Relaxed structures from a DFT study of Au on Ge's site at the 30° Shockley partial in Ge (Fd-3m)

They can include metastable forms and reference structures, such as a clean host or a free molecule. Learned potentials proposed many of the starting structures, and made any amorphous part.

The defect in the dipole's cell (AuGe575, charge -1), relaxed in r2SCAN:
576
Lattice="21.4749 -19.7064 0.976 20.3655 19.7064 -0.8394 0 0 16.0607" pbc="T T T"
Ge 12.515 9.419 -0.325
Ge 28.772 10.248 -0.29
Ge 17.224 6.143 -0.159
Ge 26.49 6.965 -0.194
Ge 26.47 9.413 -0.202
Ge 14.855 10.232 -0.208
Ge 14.882 12.701 -0.183
Ge 17.278 3.685 -0.091
Ge 24.24 3.685 -0.08
Ge 24.185 6.139 -0.136
Ge 19.545 6.958 -0.132
Ge 19.525 9.416 -0.147
Ge 21.845 10.235 -0.146
Ge 21.853 12.693 -0.115
Ge 17.221 13.516 -0.121
Ge 24.168 13.515 -0.145
Ge 24.206 15.971 -0.078
Ge 21.938 2.86 -0.05
Ge 17.282 15.978 -0.045
Ge 19.621 16.808 -0.023
Ge 19.745 -0.417 0.091
Ge 26.652 -0.42 0.108
Ge 15.199 0.403 0.076
Ge 22.043 0.404 0.069
Ge 19.892 -2.873 0.198
Ge 12.935 -0.431 0.155
Ge 12.971 -2.903 0.287
Ge 26.884 -2.869 0.283
Ge 29.336 -6.949 0.447
Ge 10.748 -6.305 0.456
Ge 10.742 -3.898 0.458
Ge 8.411 -7.027 0.579
Ge 31.685 -6.142 0.581
Ge 31.713 -3.673 0.551
Ge 6.143 -2.895 0.7
Ge 34.057 -2.859 0.903
Ge 6.204 -0.409 0.875
Ge 3.948 0.429 0.971
Ge 41.286 -0.425 1.102
Ge 38.997 0.412 1.156
Ge 4.231 2.888 1.2
Ge 34.237 -0.398 1.323
Ge 6.6 3.688 1.282
Ge 6.646 6.155 1.371
Ge 34.547 3.752 1.473
Ge 34.574 6.192 1.523
Ge 8.996 6.939 1.587
Ge 29.954 6.986 1.645
Ge 32.24 2.975 1.681
Ge 29.942 9.43 1.68
Ge 11.355 10.247 1.667
Ge 9.6 -0.655 1.793
Ge 11.434 2.809 1.757
Ge 13.754 3.669 1.837
Ge 27.707 3.675 1.826
Ge 13.712 6.134 1.755
Ge 27.661 6.135 1.791
Ge 16.041 6.956 1.833
Ge 16.03 9.419 1.813
Ge 25.312 10.23 1.814
Ge 25.313 12.679 1.842
Ge 18.456 2.86 1.942
Ge 25.405 2.866 1.933
Ge 20.767 3.68 1.946
Ge 20.711 6.136 1.885
Ge 23.023 6.957 1.871
Ge 23.001 9.411 1.858
Ge 18.358 10.236 1.857
Ge 18.376 12.698 1.889
Ge 20.702 13.518 1.902
Ge 30.037 -0.413 1.985
Ge 20.755 15.977 1.976
Ge 23.076 16.81 1.954
Ge 16.285 -0.422 2.138
Ge 23.207 -0.421 2.092
Ge 11.749 0.382 2.135
Ge 18.584 0.406 2.097
Ge 25.485 0.412 2.075
Ge 18.754 -16.821 2.179
Ge 21.078 -15.988 2.164
Ge 21.133 -13.53 2.243
Ge 21.069 -3.694 2.217
Ge 16.423 -2.879 2.228
Ge 23.38 -2.875 2.225
Ge 16.516 -12.696 2.296
Ge 23.46 -12.709 2.263
Ge 16.521 -10.245 2.327
Ge 23.479 -10.248 2.298
Ge 18.832 -9.424 2.29
Ge 18.812 -6.97 2.281
Ge 25.8 -6.969 2.333
Ge 14.172 -6.171 2.344
Ge 21.125 -6.15 2.273
Ge 14.13 -3.715 2.292
Ge 28.086 -3.68 2.339
Ge 32.2 0.618 2.325
Ge 11.893 -9.472 2.446
Ge 25.809 -9.432 2.35
Ge 28.129 -6.145 2.422
Ge 9.584 -3.012 2.432
Ge 30.413 -2.827 2.432
Ge 30.494 -10.281 2.523
Ge 11.881 -7.031 2.474
Ge 32.857 -6.983 2.612
Ge 7.256 -6.218 2.606
Ge 7.278 -3.779 2.652
Ge 35.2 -6.174 2.795
Ge 7.579 0.375 2.8
Ge 35.256 -3.706 2.883
Ge 37.617 -2.901 2.953
Ge 2.831 -0.424 2.97
Ge 0.546 0.417 3.027
Ge 37.884 -0.439 3.159
Ge 35.621 0.394 3.241
Ge 7.8 2.823 3.271
Ge 35.689 2.879 3.427
Ge 10.175 6.079 3.632
Ge 33.423 7.003 3.552
Ge 10.171 3.583 3.69
Ge 31.089 3.871 3.658
Ge 31.085 6.279 3.671
Ge 12.513 6.93 3.74
Ge 12.519 9.411 3.701
Ge 28.788 10.231 3.718
Ge 28.857 2.878 3.842
Ge 26.503 6.963 3.807
Ge 26.476 9.416 3.806
Ge 14.855 10.235 3.811
Ge 14.879 12.706 3.84
Ge 14.948 2.851 3.89
Ge 17.27 3.676 3.928
Ge 24.244 3.688 3.934
Ge 17.217 6.136 3.859
Ge 24.194 6.142 3.877
Ge 19.539 6.955 3.884
Ge 19.524 9.415 3.867
Ge 21.844 10.236 3.868
Ge 21.86 12.695 3.897
Ge 17.218 13.515 3.902
Ge 24.177 13.521 3.864
Ge 24.226 15.978 3.93
Ge 28.898 0.404 3.992
Ge 21.943 2.862 3.965
Ge 17.276 15.977 3.984
Ge 19.611 16.807 4.001
Ge 19.774 -0.416 4.105
Ge 26.628 -0.415 4.103
Ge 15.075 0.399 4.127
Ge 22.063 0.406 4.09
Ge 22.215 -16.817 4.164
Ge 17.626 -15.985 4.212
Ge 24.556 -15.987 4.191
Ge 17.595 -3.699 4.237
Ge 19.897 -2.872 4.214
Ge 12.767 -0.458 4.234
Ge 17.665 -13.527 4.284
Ge 24.617 -13.525 4.274
Ge 19.981 -12.704 4.26
Ge 26.958 -12.714 4.344
Ge 19.992 -10.245 4.295
Ge 15.364 -9.427 4.344
Ge 22.312 -9.427 4.302
Ge 15.345 -6.977 4.34
Ge 22.294 -6.968 4.291
Ge 17.651 -6.153 4.29
Ge 24.616 -6.154 4.324
Ge 24.561 -3.695 4.259
Ge 12.974 -2.906 4.31
Ge 26.877 -2.864 4.306
Ge 13.065 -10.272 4.423
Ge 26.986 -10.243 4.373
Ge 29.326 -9.431 4.5
Ge 29.336 -6.947 4.457
Ge 10.701 -6.178 4.479
Ge 10.685 -3.714 4.49
Ge 31.683 -3.6 4.508
Ge 8.408 -7.027 4.593
Ge 31.677 -6.096 4.561
Ge 6.187 -2.925 4.705
Ge 6.401 -0.458 4.821
Ge 34.079 -2.862 4.881
Ge 4.1 0.409 4.934
Ge 32.295 0.626 4.899
Ge 34.443 -0.423 5.228
Ge 41.232 -0.425 5.159
Ge 38.948 0.414 5.224
Ge 4.253 2.878 5.203
Ge 6.615 3.68 5.277
Ge 6.656 6.151 5.376
Ge 34.578 3.771 5.457
Ge 34.587 6.208 5.534
Ge 32.282 2.983 5.567
Ge 9.002 6.941 5.598
Ge 29.947 7.02 5.716
Ge 29.94 9.454 5.724
Ge 11.346 10.275 5.672
Ge 11.402 2.791 5.788
Ge 27.699 3.704 5.846
Ge 13.702 6.118 5.778
Ge 27.655 6.159 5.813
Ge 16.029 9.412 5.827
Ge 25.308 10.235 5.821
Ge 30.255 -0.365 5.927
Ge 25.407 2.869 5.949
Ge 13.737 3.648 5.86
Ge 20.712 6.139 5.897
Ge 16.034 6.947 5.85
Ge 23.024 6.959 5.882
Ge 22.999 9.412 5.87
Ge 18.36 10.23 5.873
Ge 18.383 12.691 5.902
Ge 25.306 12.681 5.858
Ge 20.709 13.516 5.914
Ge 18.459 2.862 5.956
Ge 20.768 3.683 5.958
Ge 20.767 15.976 5.985
Ge 23.09 16.809 5.961
Ge 16.32 -0.423 6.11
Ge 23.219 -0.417 6.121
Ge 18.607 0.408 6.09
Ge 25.507 0.413 6.103
Ge 18.751 -16.818 6.204
Ge 21.076 -15.984 6.187
Ge 21.069 -3.69 6.236
Ge 16.43 -2.879 6.238
Ge 23.38 -2.871 6.247
Ge 21.132 -13.524 6.262
Ge 16.527 -12.686 6.306
Ge 23.459 -12.7 6.282
Ge 16.526 -10.236 6.342
Ge 23.482 -10.238 6.315
Ge 18.837 -9.419 6.308
Ge 18.814 -6.964 6.301
Ge 25.81 -6.954 6.348
Ge 21.127 -6.146 6.293
Ge 14.138 -3.716 6.315
Ge 11.573 0.355 6.259
Ge 11.896 -9.467 6.435
Ge 25.814 -9.421 6.368
Ge 11.888 -7.03 6.439
Ge 14.18 -6.17 6.353
Ge 28.143 -6.126 6.433
Ge 28.106 -3.653 6.354
Ge 30.442 -2.795 6.435
Ge 30.494 -10.278 6.537
Ge 32.836 -6.942 6.616
Ge 7.249 -6.226 6.627
Ge 9.55 -3.001 6.581
Ge 7.256 -3.789 6.7
Ge 35.186 -6.162 6.814
Ge 35.228 -3.692 6.907
Ge 2.903 -0.422 6.928
Ge 7.391 0.413 6.925
Ge 37.59 -2.889 6.973
Ge 0.619 0.419 6.996
Ge 37.76 -0.419 7.216
Ge 9.528 -0.649 7.257
Ge 35.465 0.446 7.313
Ge 7.763 2.847 7.306
Ge 35.655 2.914 7.451
Ge 31.148 3.717 7.65
Ge 33.431 7.012 7.567
Ge 10.152 3.591 7.712
Ge 10.166 6.086 7.651
Ge 31.132 6.174 7.673
Ge 12.513 9.424 7.706
Ge 28.772 10.252 7.741
Ge 28.861 2.903 7.849
Ge 12.505 6.939 7.751
Ge 26.482 6.989 7.814
Ge 26.465 9.43 7.816
Ge 14.855 10.233 7.82
Ge 14.883 12.702 7.845
Ge 29.069 0.454 7.95
Ge 14.964 2.85 7.903
Ge 17.277 3.685 7.942
Ge 24.238 3.689 7.947
Ge 17.224 6.143 7.873
Ge 24.185 6.144 7.891
Ge 19.546 6.959 7.899
Ge 19.526 9.417 7.884
Ge 21.846 10.236 7.885
Ge 21.854 12.694 7.916
Ge 17.222 13.515 7.907
Ge 24.17 13.514 7.885
Ge 21.938 2.862 7.978
Ge 17.285 15.977 7.985
Ge 24.207 15.971 7.954
Ge 19.624 16.808 8.006
Ge 19.753 -0.415 8.13
Ge 26.765 -0.397 8.078
Ge 15.195 0.402 8.111
Ge 22.055 0.406 8.112
Ge 22.234 -16.815 8.172
Ge 17.613 -15.983 8.232
Ge 24.572 -15.987 8.196
Ge 19.899 -2.869 8.235
Ge 12.932 -0.431 8.188
Ge 17.661 -13.523 8.302
Ge 24.626 -13.524 8.283
Ge 19.979 -12.701 8.278
Ge 19.997 -10.242 8.311
Ge 22.317 -9.42 8.319
Ge 22.306 -6.959 8.307
Ge 17.645 -6.148 8.308
Ge 24.63 -6.14 8.341
Ge 17.594 -3.692 8.257
Ge 24.579 -3.679 8.275
Ge 12.971 -2.902 8.318
Ge 26.902 -2.851 8.326
Ge 26.966 -12.717 8.355
Ge 13.052 -10.247 8.439
Ge 26.99 -10.244 8.387
Ge 15.363 -9.428 8.361
Ge 15.338 -6.977 8.359
Ge 29.326 -9.423 8.515
Ge 29.333 -6.936 8.477
Ge 10.749 -6.304 8.486
Ge 10.742 -3.897 8.488
Ge 31.662 -3.57 8.55
Ge 8.412 -7.024 8.61
Ge 31.666 -6.073 8.585
Ge 6.144 -2.897 8.73
Ge 34.049 -2.839 8.91
Ge 6.202 -0.41 8.907
Ge 3.946 0.429 9.004
Ge 41.304 -0.425 9.128
Ge 39.024 0.417 9.181
Ge 4.231 2.888 9.232
Ge 34.301 -0.389 9.319
Ge 6.601 3.69 9.313
Ge 6.647 6.159 9.403
Ge 34.564 3.772 9.502
Ge 34.588 6.209 9.555
Ge 8.996 6.946 9.618
Ge 32.253 3.025 9.697
Ge 29.96 7.01 9.69
Ge 29.946 9.447 9.717
Ge 11.348 10.277 9.684
Ge 9.598 -0.655 9.824
Ge 11.433 2.809 9.787
Ge 27.682 3.765 9.83
Ge 13.711 6.135 9.784
Ge 27.651 6.2 9.804
Ge 16.029 9.422 9.843
Ge 25.314 10.228 9.845
Ge 13.753 3.669 9.867
Ge 20.712 6.137 9.915
Ge 16.04 6.958 9.864
Ge 23.025 6.957 9.901
Ge 23.002 9.411 9.888
Ge 18.359 10.237 9.888
Ge 18.375 12.699 9.92
Ge 25.314 12.678 9.873
Ge 20.701 13.519 9.933
Ge 18.458 2.862 9.973
Ge 25.415 2.876 9.952
Ge 20.77 3.681 9.976
Ge 20.754 15.978 10.007
Ge 23.076 16.808 9.986
Ge 23.28 -0.405 10.112
Ge 30.089 -0.336 10.061
Ge 18.585 0.407 10.129
Ge 25.59 0.422 10.089
Ge 18.763 -16.817 10.211
Ge 21.085 -15.984 10.195
Ge 16.287 -0.421 10.17
Ge 11.746 0.382 10.167
Ge 32.278 0.66 10.244
Ge 21.138 -13.524 10.274
Ge 16.528 -12.683 10.327
Ge 23.465 -12.702 10.294
Ge 23.486 -10.239 10.33
Ge 18.841 -9.414 10.322
Ge 18.822 -6.959 10.313
Ge 21.137 -6.138 10.307
Ge 14.131 -3.712 10.323
Ge 21.088 -3.681 10.253
Ge 16.424 -2.877 10.26
Ge 23.406 -2.86 10.268
Ge 16.53 -10.234 10.358
Ge 25.815 -9.42 10.383
Ge 25.813 -6.952 10.368
Ge 14.175 -6.166 10.376
Ge 28.108 -3.651 10.384
Ge 11.898 -9.46 10.479
Ge 11.884 -7.022 10.506
Ge 28.141 -6.122 10.459
Ge 9.583 -3.013 10.463
Ge 30.421 -2.769 10.498
Ge 30.493 -10.271 10.554
Ge 32.842 -6.939 10.627
Ge 7.256 -6.22 10.639
Ge 7.278 -3.781 10.684
Ge 35.196 -6.166 10.816
Ge 7.576 0.374 10.831
Ge 35.245 -3.702 10.902
Ge 37.613 -2.898 10.975
Ge 2.829 -0.425 11.005
Ge 0.545 0.417 11.063
Ge 37.911 -0.44 11.178
Ge 35.657 0.39 11.258
Ge 7.799 2.823 11.302
Ge 35.691 2.873 11.455
Ge 33.433 7.014 11.583
Ge 10.171 3.584 11.72
Ge 31.108 3.882 11.699
Ge 10.175 6.082 11.661
Ge 31.104 6.286 11.708
Ge 12.515 9.423 11.72
Ge 28.832 3.014 11.825
Ge 12.511 6.938 11.763
Ge 26.503 6.968 11.847
Ge 26.477 9.418 11.843
Ge 14.852 10.241 11.838
Ge 28.789 10.232 11.757
Ge 14.949 2.853 11.919
Ge 17.217 6.138 11.888
Ge 24.197 6.141 11.905
Ge 19.54 6.956 11.914
Ge 19.524 9.415 11.897
Ge 21.845 10.235 11.899
Ge 14.872 12.713 11.867
Ge 21.859 12.695 11.928
Ge 17.213 13.518 11.931
Ge 24.178 13.515 11.898
Ge 21.95 2.863 11.993
Ge 17.271 3.678 11.958
Ge 24.253 3.686 11.963
Ge 17.268 15.979 12.012
Ge 24.226 15.974 11.963
Ge 19.605 16.808 12.03
Ge 19.794 -0.413 12.124
Ge 22.091 0.409 12.102
Ge 28.988 0.614 12.052
Ge 22.217 -16.816 12.196
Ge 17.626 -15.983 12.242
Ge 24.557 -15.985 12.223
Ge 19.902 -2.868 12.243
Ge 26.746 -0.357 12.154
Ge 15.073 0.4 12.156
Ge 17.668 -13.526 12.315
Ge 24.62 -13.522 12.305
Ge 19.985 -12.699 12.292
Ge 19.999 -10.238 12.326
Ge 22.321 -9.414 12.334
Ge 22.312 -6.952 12.324
Ge 17.654 -6.149 12.32
Ge 17.599 -3.695 12.267
Ge 24.612 -3.66 12.303
Ge 12.973 -2.905 12.34
Ge 12.766 -0.457 12.264
Ge 26.959 -12.709 12.376
Ge 26.99 -10.237 12.404
Ge 15.37 -9.421 12.376
Ge 15.349 -6.972 12.371
Ge 24.638 -6.127 12.36
Ge 26.943 -2.816 12.371
Ge 13.072 -10.263 12.454
Ge 29.328 -9.418 12.533
Ge 29.346 -6.929 12.496
Ge 10.701 -6.177 12.512
Ge 10.685 -3.713 12.521
Ge 8.408 -7.026 12.628
Ge 31.681 -6.067 12.597
Ge 31.674 -3.562 12.604
Ge 6.186 -2.926 12.737
Ge 32.28 0.495 12.746
Ge 34.089 -2.866 12.907
Ge 6.399 -0.459 12.853
Ge 4.097 0.408 12.968
Ge 34.452 -0.429 13.221
Ge 41.222 -0.425 13.196
Ge 4.253 2.878 13.234
Ge 38.935 0.412 13.263
Ge 6.614 3.68 13.307
Ge 6.657 6.151 13.406
Ge 34.541 3.729 13.478
Ge 32.258 2.851 13.574
Ge 34.572 6.176 13.563
Ge 9.002 6.941 13.627
Ge 11.349 10.27 13.699
Ge 11.403 2.792 13.817
Ge 13.701 6.123 13.803
Ge 29.953 7.004 13.754
Ge 29.943 9.443 13.759
Ge 13.737 3.651 13.887
Ge 27.703 3.707 13.896
Ge 20.714 6.137 13.927
Ge 27.655 6.157 13.858
Ge 16.033 6.949 13.879
Ge 23.027 6.955 13.913
Ge 16.026 9.415 13.855
Ge 23 9.409 13.902
Ge 18.358 10.231 13.902
Ge 25.311 10.225 13.861
Ge 18.379 12.693 13.931
Ge 25.307 12.674 13.894
Ge 20.706 13.516 13.944
Au 30.272 -0.319 13.959
Ge 18.462 2.862 13.984
Ge 25.41 2.869 13.982
Ge 20.773 3.681 13.988
Ge 20.762 15.976 14.014
Ge 23.087 16.809 13.992
Ge 16.324 -0.422 14.133
Ge 23.226 -0.414 14.14
Ge 18.613 0.408 14.109
Ge 25.516 0.412 14.127
Ge 18.746 -16.819 14.235
Ge 21.073 -15.983 14.218
Ge 21.133 -13.523 14.293
Ge 16.514 -12.703 14.337
Ge 23.461 -12.695 14.312
Ge 23.489 -10.23 14.345
Ge 18.832 -9.425 14.338
Ge 18.812 -6.968 14.33
Ge 21.126 -6.147 14.322
Ge 14.137 -3.717 14.344
Ge 21.072 -3.69 14.264
Ge 16.428 -2.879 14.265
Ge 23.384 -2.869 14.275
Ge 11.574 0.356 14.288
Ge 16.52 -10.249 14.372
Ge 25.823 -9.407 14.398
Ge 25.833 -6.934 14.382
Ge 14.179 -6.171 14.383
Ge 28.218 -3.588 14.414
Ge 11.896 -9.47 14.466
Ge 11.887 -7.032 14.47
Ge 28.169 -6.082 14.472
Ge 30.495 -10.278 14.566
Ge 32.838 -6.952 14.643
Ge 9.55 -3.001 14.612
Ge 30.589 -2.698 14.616
Ge 7.248 -6.226 14.659
Ge 7.255 -3.789 14.732
Ge 35.183 -6.162 14.849
Ge 35.226 -3.693 14.939
Ge 37.584 -2.891 15.005
Ge 2.897 -0.423 14.961
Ge 0.61 0.417 15.032
Ge 7.392 0.412 14.955
Ge 9.529 -0.649 15.287
Ge 37.721 -0.419 15.253
Ge 35.408 0.435 15.349
Ge 7.763 2.846 15.335
Ge 35.636 2.901 15.477
Ge 33.415 6.984 15.593
Ge 10.153 3.59 15.742
Ge 31.132 3.623 15.666
Ge 10.166 6.085 15.68
Ge 31.127 6.105 15.7
Ge 12.506 6.936 15.78
Ge 28.937 0.311 15.935
Ge 28.847 2.793 15.877
Ge 14.964 2.852 15.931
Ge 22.23 -16.817 16.203
Ge 24.569 -15.988 16.226
Ge 17.598 -15.992 16.261
Ge 17.653 -13.533 16.332
Ge 24.624 -13.527 16.312
Ge 19.972 -12.708 16.308
Ge 19.991 -10.25 16.341
Ge 22.311 -9.428 16.348
Ge 22.298 -6.971 16.335
Ge 17.639 -6.154 16.336
Ge 17.588 -3.697 16.283
Ge 24.569 -3.698 16.301
Ge 26.964 -12.721 16.384
Ge 26.989 -10.249 16.416
Ge 15.354 -9.441 16.39
Ge 15.332 -6.987 16.388
Ge 24.619 -6.154 16.368
Ge 13.044 -10.269 16.468
Ge 29.325 -9.433 16.545
